DFT results

## Zr8C5O4 [C2/m, monoclinic]
r2SCAN results
theoretical band gap Eg: 0.00 eV